{"compound": "ordered ZnSe0.75S0.25", "space_group": "No. 160", "method": "r²SCAN", "highest principal lattice thermal conductivity (LTC) at room temperature from an r2SCAN phonon BTE calculation [W/(m K)]": 15.99}
{"compound": "chalcopyrite CdSnP2", "method": "r²SCAN", "highest principal lattice thermal conductivity (LTC) at room temperature from an r2SCAN phonon BTE calculation [W/(m K)]": 17.60}
{"compound": "stannite CuZn2GaSe4", "space_group": "No. 121", "method": "r²SCAN", "highest principal lattice thermal conductivity (LTC) at room temperature from an r2SCAN phonon BTE calculation [W/(m K)]": 9.93}
{"compound": "Ba2CdTe3", "space_group": "No. 62", "method": "r2SCAN+rVV10", "highest principal lattice thermal conductivity (LTC) at room temperature from an r2SCAN phonon BTE calculation [W/(m K)]": 1.37}
{"compound": "CsTmHgS3", "space_group": "No. 63", "method": "r2SCAN+rVV10", "highest principal lattice thermal conductivity (LTC) at room temperature from an r2SCAN phonon BTE calculation [W/(m K)]": 2.02}
{"compound": "Y3VO6", "space_group": "No. 36", "system": "temperature: 300", "method": "r²SCAN", "remark": "without scattering by spins", "highest principal lattice thermal conductivity (LTC) at room temperature from an r2SCAN phonon BTE calculation [W/(m K)]": 5.97, "isotope-pure κ_ph at room temperature, averaged over directions (BTE, r2SCAN) [W/(m K)]": 4.49, "lattice contribution to the thermal conductivity along a at room temperature (Boltzmann transport, r2SCAN functional) [W/(m K)]": 4.29, "b-axis lattice thermal conductivity at room temperature from the Boltzmann transport equation with r2SCAN [W/(m K)]": 3.21, "κ_ph ∥ c (300 K, BTE, r2SCAN) [W/(m K)]": 5.97}
{"compound": "AgMg2InTe4", "space_group": "No. 31", "system": "temperature: 300", "method": "r2SCAN+rVV10", "highest principal lattice thermal conductivity (LTC) at room temperature from an r2SCAN phonon BTE calculation [W/(m K)]": 2.21, "isotope-pure κ_ph at room temperature, averaged over directions (BTE, r2SCAN) [W/(m K)]": 2.05, "4-phonon to total scattering rate ratio for heat-carrying modes (phonon BTE, r2SCAN, 300 K) [%]": 26.7, "mean free path above which phonons carry half of the heat at room temperature (Boltzmann transport, r²SCAN) [nm]": 78.5, "lattice contribution to the thermal conductivity along a at room temperature (Boltzmann transport, r2SCAN functional) [W/(m K)]": 2.01, "b-axis lattice thermal conductivity at room temperature from the Boltzmann transport equation with r2SCAN [W/(m K)]": 1.85}
{"compound": "pyrochlore Lu2Ge2O7", "space_group": "No. 227", "method": "r²SCAN", "highest principal lattice thermal conductivity (LTC) at room temperature from an r2SCAN phonon BTE calculation [W/(m K)]": 4.42}
{"compound": "B20 RuGe", "method": "r²SCAN", "highest principal lattice thermal conductivity (LTC) at room temperature from an r2SCAN phonon BTE calculation [W/(m K)]": 8.95, "lattice thermal conductivity enhancement on isotopic purification at room temperature (r2SCAN) [%]": 4.2}
{"compound": "Li2ZnMnF6", "space_group": "No. 146", "system": "temperature: 300", "method": "r²SCAN", "remark": "without scattering by spins", "highest principal lattice thermal conductivity (LTC) at room temperature from an r2SCAN phonon BTE calculation [W/(m K)]": 2.78, "isotope-pure κ_ph at room temperature, averaged over directions (BTE, r2SCAN) [W/(m K)]": 2.72, "lattice contribution to the thermal conductivity along a at room temperature (Boltzmann transport, r2SCAN functional) [W/(m K)]": 2.69, "b-axis lattice thermal conductivity at room temperature from the Boltzmann transport equation with r2SCAN [W/(m K)]": 2.69, "κ_ph ∥ c (300 K, BTE, r2SCAN) [W/(m K)]": 2.78}
{"compound": "trirutile-type Bi2MgO6", "method": "r²SCAN", "highest principal lattice thermal conductivity (LTC) at room temperature from an r2SCAN phonon BTE calculation [W/(m K)]": 13.79}
{"compound": "chalcopyrite ZnSiP2", "space_group": "I-42d", "method": "r2SCAN+rVV10", "highest principal lattice thermal conductivity (LTC) at room temperature from an r2SCAN phonon BTE calculation [W/(m K)]": 28.83}